Calculated properties

SiGe cluster model GeH2(SiH3)-SiH3 in the intermediate state of its Ge–Si bond-breaking reaction with F⁻ in water, 2 further explicit waters, etchant at 1 mol/L, direct path with no adduct; at this point: with the bond broken and a new group on the center / ωB97M-V/SMD//B3LYP-D4 / intrinsic atomic orbital (IAO) charge on the Ge center: 0.69 e / partial charge on the leaving silicon from intrinsic atomic orbital analysis: -0.30 e
N grain-boundary diffusion in fcc Cu along the Σ5 (310)[001] symmetric tilt boundary / r²SCAN (remark: this method missed its lab check) / segregation energy relative to the most stable site in bulk Cu (negative = favourable): -0.92 eV
Ni2Si (#62), titanium at the silicon position (Ti_Si), chemical-potential range limited by precipitation of the pure elements or by vacancies forming spontaneously, without other compounds as competing phases / RPBE on r²SCAN geometries (remark: not checked against measurements) / solution energy of Ti under Ni-rich conditions, relative to bulk Ti: -1.03 eV / solution energy of Ti under Si-rich conditions, relative to bulk Ti: 0.52 eV
indium gallium oxide (amorphous, 1 In per 2 Ga), O atom (bonded to 2 In and 2 Ga at 1.93 to 2.24 Å), pristine structure from quench run 5 / r²SCAN with semicore states (remark: such values missed their lab check; a learned potential made the glass) / ¹⁷O C_Q: 1.35 MHz
amorphous Ga-Zn oxide (Ga:Zn = 5:1), mean spectrum of 8 random O atoms, defect-free, quenched sample 2, 1 eV broadening, energy scale calibrated to ZnO's measured peak / r²SCAN with a full core hole (remark: not checked against measurements; a learned potential made the glass) / σ_abs at the only O K-edge peak: 1.11 Mb
the reaction AlH(CH3)2* → AlH(CH3)* + CH3* on Al/Sc-terminated Al3Sc(111) precovered with 8.6 CH3 per nm², 1.16 nm² cell / harmonic transition-state theory on RPBE//rev-vdW-DF2 / log10 k_f(200 °C) in s⁻¹: -15.4 / log10 k_f(300 °C) in s⁻¹: -10.9 / log10 k_f(400 °C) in s⁻¹: -7.8 / log10 of the reactive sticking probability at 300 °C, assuming no blocking by the layer: -28.5
the gas-phase protolysis InCl2I + HI → InClI2 + HCl / ωB97X-D3(BJ) / length of the newly formed In–I bond in the first product: 2.59 Å / Mayer bond order of the new In-I bond in the first product: 1.12 / q_Hirshfeld(In) in product 1: 0.50 e / length of the new hydrogen–chlorine bond in the second reaction product: 1.28 Å / Mayer bond order of the new H-Cl bond in the second product: 0.99
fluorinated m-HfO2(-111) slab with 18.3 F atoms per nm² of surface, surface Hf atom (bonded to 3 O and 4 F, and to F of the adsorbate; 2.0 Å below the adsorbate-free surface's top heavy atom) beside reacted SF4 (split into F3S (with no bond to the surface) and F (on Hf)), at a coverage of 0.76/nm² / r²SCAN+rVV10 (remark: the surface is metastable, as it has a lower form; other products may be lower) / smallest bond length d(Hf–O): 1.98 Å / maximum bond distance r_max(Hf–O): 2.28 Å / smallest bond length d(Hf–F): 2.05 Å / maximum bond distance r_max(Hf–F): 2.45 Å / Hf(surface)-F(adsorbate) bond distance: 2.04 Å
reaction MoH(Cp)* → MoH* + (Cp)* on Mo/Si-terminated tetragonal MoSi2(110) / rev-vdW-DF2 (remark: this method puts whole depositions too far uphill) / reaction energy for separately adsorbed reactants and products: 2.22 eV
amorphous Ga2O3, 12 O atoms (those within 4 Å of the defect) at an O vacancy (charge 0; the missing O was bonded to 3 Ga; nearest metals Ga at 1.6 Å, Ga at 1.6 Å, Ga at 2.7 Å, Ga at 3.1 Å and Ga at 3.6 Å) / r²SCAN (remark: not checked against measurements; a learned potential made the glass) / average initial-state O 1s core-level binding energy shift relative to the same atoms in the defect-free structure: -0.14 eV
wurtzite AlN (P63mc), C on N's site next to Ti on Al's site, charge 0, C3v symmetry, atom: the defect's C, with 1 Ti and 3 Al as neighbours / r²SCAN / on-site IFC along the stiffest principal axis (rest of the lattice fixed): 25.9 eV/Å² / intermediate principal value of the onsite force-constant tensor Φ_ii (all other atoms clamped): 21.9 eV/Å² / minimum principal value of the onsite force-constant tensor Φ_ii (all other atoms clamped): 21.8 eV/Å²
Pb-substituted rutile TiO2 with interstitial hydrogen (16-f.u. supercell, 1 Pb_Ti, 2 H_i), stress-free P1 structure, lowest-energy arrangement identified / r²SCAN+rVV10 (remark: not checked against measurements; the rutile cell can't hold a distortion that may lower it) / effective coordination number of Pb: 6 / largest lead shift from the ideal position: 0.18 Å / largest oxygen shift from the ideal position: 0.52 Å / average bond length at the H sites: 0.981 Å / shortest H bond length: 0.978 Å / effective coordination number of H: 1